First-principles data

formula	space group	case	method	remark	surface energy [J/m2]
intermetallic TiV2Cr	P4/mmm	(110) facet, 8.3 Å film	PBEsol	-	2.40
rubidium palladium hydride (Rb2PdH4)	P42/mnm	(100) facet, 14.5 Å film	PBEsol	-	0.20
potassium barium mercury antimonide (KBaHgSb)	F-43m	(110) facet, 8.7 Å film	PBEsol	-	0.39
potassium thorium gold telluride (K2ThAu2Te4)	C2/m	(010) facet, 9.1 Å film	r²SCAN	-	0.52
intermetallic Sc4ZrRh	C2/m	(110) facet, 6.3 Å film	r²SCAN	-	1.55
intermetallic BaIn2Ga	Amm2	(010) facet, 5.0 Å film	PBEsol	-	0.58
magnesium yttrium telluride (MgY4Te5)	I4/m	(100) facet, 9.6 Å film	HSE06	doubtful: it includes the strain energy of another functional's geometry	0.46
cobalt aluminum silicide (CoAl2Si2)	C2/m	(010) facet, 5.5 Å film	vdW-DF3-opt1	doubtful: it includes the strain energy of another functional's geometry	1.55
Sc2PBi	R-3m	(11-20) facet, 3.8 Å film	PBEsol	-	1.03
Nb4Ru	C2/m	(110) surface, 12.7 Å film	r²SCAN	-	2.68
intermetallic LaPdGaAl2	Imm2	(100) facet, 8.6 Å film	optB88-vdW	doubtful: it includes the strain energy of another functional's geometry	1.25
In2Ga2N3As	Cm	(010) surface, 8.5 Å film	r²SCAN	-	0.56
FePt	C2/m	(100) surface, 13.0 Å film	CHGNet 0.3.0 (machine-learned potential)	-	0.70
Al4NP3	R3m	(11-20) surface, 3.7 Å film	r²SCAN	-	0.52
vanadium molybdenum boride (VMo2B2)	P4/mbm	(101) facet, 6.9 Å film	r²SCAN	-	3.69
RhAsTe	Pca21	(100) surface, 9.2 Å film	PBEsol	-	1.04
Cd2Zn2S3Se	R3m	(11-20) surface, 6.0 Å film	HISS	doubtful: it includes the strain energy of another functional's geometry	0.46
Fr2MoOCl5	I4mm	(100) surface, 10.9 Å film	BEEF-vdW	doubtful: it includes the strain energy of another functional's geometry	0.16
lithium bismuth fluoride (LiBiF4)	I41/a	(101) facet, 14.3 Å film	SevenNet-0 (machine-learned potential)	-	0.55
W2RuSe4	P-1	(001) surface, 13.4 Å film	PET-OMAD-S (machine-learned potential)	-	0.20
scandium zirconium sulfide (ScZrS)	P4/nmm	(100) facet, 3.6 Å film	MACE-MPA-0 (machine-learned potential)	-	1.12
barium indium oxide (Ba2InO4)	I4/mmm	(001) facet, 13.1 Å film	PBEsol	-	0.54
intermetallic Mn2Ni4Zn3	C2/m	(001) facet, 14.7 Å film	MACE-MPA-0 (machine-learned potential)	-	1.43
intermetallic IrNi4	I4/m	(110) facet, 11.9 Å film	r²SCAN	doubtful: it includes the strain energy of another functional's geometry	2.54